Compound & Space group & Case & Method & Result \\
\hline
VTi$_{3}$N$_{4}$ & #65 & - & rMS-RPBEl & DOS within ~0.2 eV of E$_{F}$ 0.482 states/eV per atom \\
CoFe$_{14}$Mn & #65 & +1% uniaxial strain along [100], other dimensions held & DFT-PBEsol & net magnetization 2.1 μB per atom \\